Computed values

[WC] TiNbO₄ [I-4m2] (remark: doubtful): D(E) averaged from about 0.4 eV below to about 0.4 eV above EF = 0.500 states/eV per atom, spin polarisation in the vicinity of the Fermi level = 40.35 %
[PBE] vacancy-ordered double perovskite Rb₂PtCl₆: computed E_gap = 1.9 eV
[PBE+D3(BJ)] ordered MoSe₁.₅Te₀.₅ [Pmn2₁], neutral native Se interstitial (Seᵢ), 24-atom supercell (remark: doubtful: the cells may differ in a second way, such as a distortion that only some of them made, so their differences needn't come from the stated change): maximum atomic displacement in the host lattice = 1.146 Å
[PBEsol] PdAuCuSn₂ [P3m1] (remark: without LO-TO splitting): highest optical phonon frequency at Γ = 206 1/cm